Calculated properties

crystal; case; theory; remark; result
wurtzite Al0.75Sc0.25N in which Si replaces 8.33% of the cations and C replaces 8.33% of the anions; 0 GPa, Al32Sc12Si4C4N44 quasirandom supercell, single configuration, one polar domain; LDA; not checked against measurements; "e33 2.69 C/m²; e31 -0.79 C/m²; e15 -0.26 C/m²; e31,f -2.38 C/m²"
Ca-substituted polar orthorhombic Hf0.5Zr0.5O2 with Ca on 3.12% of cation sites and 1.56% of the O sites vacant to compensate it; film orientation (111), biaxial strain +3%, one Zr16Hf15CaO63 SQS, switching path: uniform, polar ↔ spacer layer swap; PBEsol; not checked against measurements; "ferroelectric switching energy barrier 56.3 meV per formula unit; energy offset of the reversed-polarization state from the starting state, without dopant migration 7.6 meV per formula unit; spontaneous polarisation along c, taken as half the switched charge 41.4 μC/cm²"